First-principles data

Q: What does rSCAN give for CoIr3Si4 in Pm (remark: doubtful: it includes the strain energy of another functional's geometry)?
A: The mixing energy relative to IrSi and CoSi in the Pnma structure is 8.892 meV per atom.